First-principles data

FePd2Pt6 in P42/mnm by r2SCAN → plasma frequency 5.20 eV, rms Fermi velocity 4.35 ×10⁵ m/s, resistivity times mean free path 9.34 ×10⁻¹⁶ Ω m², lowest plasma frequency 5.14 eV, highest plasma frequency 5.32 eV, resistivity times mean free path along best axis 8.91 ×10⁻¹⁶ Ω m²
monoclinic K<sub>3</sub>ScIn<sub>2</sub>O<sub>6</sub> in C2/m by r2SCAN → r2SCAN gap without the coupling 3.34 eV